Calculated properties

At the PET-OMat-S (machine-learned potential) level, Cu2HfSTe2 [C2/m] shows a lowest Γ-point phonon frequency excluding acoustic modes (imaginary reported as negative) of 40.82 1/cm, a mean κ_lat (T = 300 K) of 2.378 W/(m·K) and an isotopically pure lattice thermal conductivity κ_pure at 300 K, averaged over x, y and z of 2.396 W/(m·K).
At the DFT (PBEsol) level, LiScIrSb [F-43m] shows a lowest Γ-point phonon frequency excluding acoustic modes (imaginary reported as negative) of 144.0 1/cm.
At the DFT (PBEsol) level, ScB3As4 [P-4m2] shows a lowest Γ-point phonon frequency excluding acoustic modes (imaginary reported as negative) of 64.80 1/cm.
According to DFT (PBEsol), Ba2Zn [I4/mcm] has a lowest Γ-point phonon frequency excluding acoustic modes (imaginary reported as negative) of 37.14 1/cm, a phonon resistivity ρph perpendicular to c at T = 300 K of 94.22 micro-ohm cm, a phonon-limited resistivity along the c axis at 300 K of 72.42 micro-ohm cm, an electron-phonon coupling parameter of 0.698 and a mean free path of electrons at 300 K of 2.454 nm.
At the rVV10 level, SnS2 [Ibam] shows a lowest Γ-point phonon frequency excluding acoustic modes (imaginary reported as negative) of 53.07 1/cm.
At the GAM level, KGaH4 [F-43m] shows a lowest Γ-point phonon frequency excluding acoustic modes (imaginary reported as negative) of -267.2 1/cm, a mean high-frequency relative permittivity of 2.576, a polarization-averaged long-wavelength refractive index of 1.605 and a birefringence n∥ − n⊥ relative to the optic axis of 0.000.
According to EAM (force field), ZrNi5 [Cmmm] (-0.8% uniaxial strain along [010]) has a lowest Γ-point phonon frequency excluding acoustic modes (imaginary reported as negative) of 126.9 1/cm.
According to DFT (PBEsol), ZrCuAg2 [I-4m2] has a lowest Γ-point phonon frequency excluding acoustic modes (imaginary reported as negative) of 122.1 1/cm.
At the optB88-vdW level, HfTiSe2Te2 [P2/m] shows a lowest Γ-point phonon frequency excluding acoustic modes (imaginary reported as negative) of -103.1 1/cm.
According to HSE06 hybrid DFT, HfTi3P2 [I4mm] has a lowest Γ-point phonon frequency excluding acoustic modes (imaginary reported as negative) of 129.6 1/cm.
According to MACE-MPA-0 (machine-learned potential), HfZrTi2As2 [I4mm] (external pressure of 2.5 GPa) has a lowest Γ-point phonon frequency excluding acoustic modes (imaginary reported as negative) of 101.1 1/cm.
At the r2SCAN meta-GGA level, LiMgLaPd2 [I-4m2] shows a lowest Γ-point phonon frequency excluding acoustic modes (imaginary reported as negative) of 81.64 1/cm.
According to DFT (PBEsol), LiMgPtAs [F-43m] (on the lattice of LiMgPtSb) has a lowest Γ-point phonon frequency excluding acoustic modes (imaginary reported as negative) of -50.74 1/cm.
At the r²SCAN+D3(BJ)-ATM level, Fr2CsH3 [I4/mmm] shows a lowest Γ-point phonon frequency excluding acoustic modes (imaginary reported as negative) of 21.61 1/cm, a mean high-frequency relative permittivity of 3.117, a polarization-averaged long-wavelength refractive index of 1.765 and a birefringence n∥ − n⊥ relative to the optic axis of -0.001.
At the r²SCAN+D3(BJ)-ATM level, RbCdYBr6 [P312] shows a lowest Γ-point phonon frequency excluding acoustic modes (imaginary reported as negative) of 27.58 1/cm, a mean high-frequency relative permittivity of 2.989, a polarization-averaged long-wavelength refractive index of 1.729 and a birefringence n∥ − n⊥ relative to the optic axis of -0.106.
According to SevenNet-0 (machine-learned potential), In4NPAs2 [R3m] (+1% [1-100] uniaxial strain) has a lowest Γ-point phonon frequency excluding acoustic modes (imaginary reported as negative) of 23.58 1/cm.
At the HSE06 hybrid DFT level, RuGaGe [F-43m] shows a lowest Γ-point phonon frequency excluding acoustic modes (imaginary reported as negative) of 175.3 1/cm.
According to PET-OMat-S (machine-learned potential), MgZn8 [I4/mmm] has a lowest Γ-point phonon frequency excluding acoustic modes (imaginary reported as negative) of 65.56 1/cm.
According to PET-MAD-S 1.6+D3(BJ) (machine-learned potential), KLi2F3 [Immm] has a lowest Γ-point phonon frequency excluding acoustic modes (imaginary reported as negative) of 137.8 1/cm, a mean κ_lat (T = 300 K) of 4.225 W/(m·K) and an isotopically pure lattice thermal conductivity κ_pure at 300 K, averaged over x, y and z of 4.252 W/(m·K).
At the PET-OMat-S (machine-learned potential) level, Fe3AlNi2 [P3m1] shows a lowest Γ-point phonon frequency excluding acoustic modes (imaginary reported as negative) of 87.19 1/cm.
According to DFT (PBEsol), Sn2OFBr [Cmme] has a lowest Γ-point phonon frequency excluding acoustic modes (imaginary reported as negative) of 38.73 1/cm, a mean high-frequency relative permittivity of 6.458 and a polarization-averaged long-wavelength refractive index of 2.541.
According to HSE06 hybrid DFT, Ti3MoAl2 [P-3m1] has a lowest Γ-point phonon frequency excluding acoustic modes (imaginary reported as negative) of 151.1 1/cm.
At the DFT (PBEsol) level, Co5Al4Ge [P4/mmm] (-0.5% [001] uniaxial strain) shows a lowest Γ-point phonon frequency excluding acoustic modes (imaginary reported as negative) of 92.26 1/cm.
According to DFT-LDA, Sb2Se2Te [R-3m] (-1% [11-20] uniaxial strain) has a lowest Γ-point phonon frequency excluding acoustic modes (imaginary reported as negative) of 59.97 1/cm.